When Rb2ZrTiS5 in Cmc21 is calculated with r²SCAN + SOC, the valence-band spin-splitting energy is 24 meV and the magnitude of the conduction-band spin splitting is 23 meV.
When Li5PaSe5 in C2/m is calculated with r²SCAN + SOC, the valence-band spin-splitting energy is 0.00 meV, the spin-splitting coefficient α_VB is 0.00 eV Å, the magnitude of the conduction-band spin splitting is 0.00 meV and the linear spin-splitting coefficient of the conduction band is 0.00 eV Å.
We ran r²SCAN + SOC on CsLiTeBr6 in P312 and found that its valence-band spin-splitting energy is 71 meV and its magnitude of the conduction-band spin splitting is 240 meV.
We ran r²SCAN + SOC on CsNaZnBr4 in P21/m and found that its valence-band spin-splitting energy is 0.00 meV, its spin-splitting coefficient α_VB is 0.00 eV Å, its magnitude of the conduction-band spin splitting is 0.00 meV and its linear spin-splitting coefficient of the conduction band is 0.00 eV Å.
When Rb2SnTe3 in P-1 is calculated with r²SCAN + SOC, the valence-band spin-splitting energy is 0.00 meV, the spin-splitting coefficient α_VB is 0.00 eV Å, the magnitude of the conduction-band spin splitting is 0.00 meV and the linear spin-splitting coefficient of the conduction band is 0.00 eV Å.
When KPbB5O9 in P21/c is calculated with r²SCAN + SOC, the valence-band spin-splitting energy is 0.00 meV, the spin-splitting coefficient α_VB is 0.00 eV Å, the magnitude of the conduction-band spin splitting is 0.00 meV and the linear spin-splitting coefficient of the conduction band is 0.00 eV Å.
We ran r²SCAN + SOC on Mg2VN3 in Cmc21 and found that its valence-band spin-splitting energy is 0.00 meV and its magnitude of the conduction-band spin splitting is 0.00 meV.
When C17H14O in P-1 is calculated with r²SCAN + SOC, the valence-band spin-splitting energy is 0.00 meV, the spin-splitting coefficient α_VB is 0.00 eV Å, the magnitude of the conduction-band spin splitting is 0.00 meV and the linear spin-splitting coefficient of the conduction band is 0.00 eV Å.
We ran r²SCAN + SOC on Na3PaGe2Se6 in C2/m and found that its valence-band spin-splitting energy is 0.00 meV, its spin-splitting coefficient α_VB is 0.00 eV Å, its magnitude of the conduction-band spin splitting is 0.00 meV and its linear spin-splitting coefficient of the conduction band is 0.00 eV Å.
When Ag2Zr(PO4)2 in P-3 is calculated with r²SCAN + SOC, the valence-band spin-splitting energy is 0.00 meV, the spin-splitting coefficient α_VB is 0.00 eV Å, the magnitude of the conduction-band spin splitting is 0.00 meV and the linear spin-splitting coefficient of the conduction band is 0.00 eV Å.
When Ra2TeSe2 in I4/mmm is calculated with r²SCAN + SOC, the valence-band spin-splitting energy is 0.00 meV, the spin-splitting coefficient α_VB is 0.00 eV Å, the magnitude of the conduction-band spin splitting is 0.00 meV and the linear spin-splitting coefficient of the conduction band is 0.00 eV Å.
We ran r²SCAN + SOC on NaBa4Bi3O12 in Im-3m and found that its valence-band spin-splitting energy is 0.00 meV, its spin-splitting coefficient α_VB is 0.00 eV Å, its magnitude of the conduction-band spin splitting is 0.00 meV and its linear spin-splitting coefficient of the conduction band is 0.00 eV Å.